Calculated properties

Q: What does r2SCAN+rVV10 give for non-crystalline Hf-Nb-Zr-O (cation ratio Hf:Nb:Zr = 54:24:22) (remark: a learned potential made the glass)?
A: The isochoric specific heat capacity from harmonic phonons at 100 K is 0.138 J/(g K), the isochoric specific heat capacity from harmonic phonons at 150 K is 0.209 J/(g K), the isochoric specific heat capacity from harmonic phonons at 200 K is 0.265 J/(g K), the isochoric specific heat capacity from harmonic phonons at 250 K is 0.308 J/(g K), the isochoric specific heat capacity from harmonic phonons at room temperature is 0.339 J/(g K) and the isochoric specific heat capacity from harmonic phonons at 400 K is 0.378 J/(g K).

Q: What does r2SCAN+rVV10 give for non-crystalline Sb-Se-As (33 at.% Se and 21 at.% As, balance Sb) (remark: a learned potential made the glass)?
A: The isochoric specific heat capacity from harmonic phonons at 100 K is 0.196 J/(g K), the isochoric specific heat capacity from harmonic phonons at 150 K is 0.224 J/(g K), the isochoric specific heat capacity from harmonic phonons at 200 K is 0.237 J/(g K), the isochoric specific heat capacity from harmonic phonons at 250 K is 0.243 J/(g K), the isochoric specific heat capacity from harmonic phonons at room temperature is 0.246 J/(g K) and the isochoric specific heat capacity from harmonic phonons at 400 K is 0.250 J/(g K).